{"formula": "OH⁻-induced B–O cleavage of the anionic cluster [B(OH)F2-OSiH3]⁻ (a borosilicate glass model) in water", "case": "dissociative mechanism, 3 additional explicit waters, etchant concentration 1 mol/L", "xc": "ωB97M-V/SMD//B3LYP-D4", "remark": "this method missed its lab check; continuum solvation is poor at so high a charge", "overall free-energy barrier ΔG‡ (25 °C, largest climb from the reactants or any earlier minimum) [kJ/mol]": 92.0, "log10 of the reaction rate per bond in 1/s from the Eyring equation at 25 °C with 1 M etchant": -3.3, "per-bond log_10(k_TST/L mol⁻¹ s⁻¹) at 25 °C in the dilute limit": -3.3}
{"formula": "HF-induced splitting of B(OH)2-NHSiH3 (SiBN model cluster) at its B–N bond with H3O⁺ as co-reactant under aqueous conditions", "case": "reactants plus 3 explicit H2O, preformed etchant complex conc. 1 M, associative mechanism", "xc": "ωB97M-V/SMD//B3LYP-D4", "remark": "this method missed its lab check", "overall free-energy barrier ΔG‡ (25 °C, largest climb from the reactants or any earlier minimum) [kJ/mol]": 33.6, "log10 k (Eyring, per bond, k in s⁻¹, 25 °C, 1 M preassociated etchant)": 6.9}